Simulation summary

[r2SCAN+SOC] Al₃Ru₄W (#139): DOS near E_F (about ±0.4 eV) = 0.344 states/eV per atom
[HSE03] AlPd₉Zr₂ (#123): DOS near E_F (about ±0.4 eV) = 0.188 states/eV per atom
[DFT (r2SCAN)] orthorhombic GdO₃Ti, (1 0 0)-oriented surface, 11.2 Å thick film: DOS near E_F (about ±0.2 eV) = 0.232 states/eV per atom, spin polarisation in the vicinity of the Fermi level = 88.08 %, largest local magnetic moment (spin contribution) = 6.833 μ_B
[MACE-MPA-0 (machine-learned potential)] BaLiP (#187): volume per atom = 25.9 Å3/atom
[DFT (r2SCAN)] wolframite-type InO₄V (#13), point defect P_O (2-fold site), with 3.12% phosphorus: mean separation between the doped site and its nearest neighbour (NN) = 1.634 Å
[rVV10] HTe₂V (#160): lowest zone-centre optic mode frequency (negative when imaginary) = 94.89 cm-1
[SCAN+rVV10] AlIrMo₅Ru (#25): DOS near E_F (about ±0.4 eV) = 0.569 states/eV per atom
[DFT (PBEsol)] Y6PdBi2 (P-62m), (10-10) surface, 21.7 Å film: theoretical bandgap energy = 0.00 eV
[r2SCAN+SOC] A15 GeV₃, point defect Cr_Ge, with 25% chromium: DOS near E_F (about ±0.4 eV) = 1.022 states/eV per atom
[HISS] AuTaW, film with its surfaces parallel to the (100) planes, ~8 Å thick, outermost Au replaced by Pt: DOS near E_F (about ±0.2 eV) = 0.421 states/eV per atom
[DFT (r2SCAN)] CaCoSi (#129), point defect Au_Co, 1 of 8 replaced: substitution energy E_sub = 0.59 eV
[DFT (r2SCAN)] AlFe₂GaRh₂Ti₂ (#115), point defect V_Ti× (site 2 of 2), supercell of 32 atoms (remark: doubtful): mean radial shift ⟨Δr⟩ of the defect's first neighbours (negative if inward) = -0.057 Å, maximum host-atom displacement Δr_max = 0.113 Å